Crystal  System  Method  Remark  Optical transition level for charge +1 → 0 above EV of 4H-SiC [eV]  Reorganization energy in the final charge state, q = +1 → 0 [eV]  Optical transition level for charge 0 → +1 above EV of 4H-SiC [eV]  Reorganization energy in the final charge state, q = 0 → +1 [eV]  ΔQ (+1/0) [amu^½ Å]
Si on C's site near the interface of nitrided SiO2 on the polar faces of 4H-SiC  0.4 Å into the 4H-SiC from interface 2, the C face, (000-1), of 4H-SiC against nitrided SiO2, at a site bonded to 1 O + 3 Si  DFT-HSE06  one site in one model; this method missed its lab check  0.61  0.49  -0.05  0.17  1.0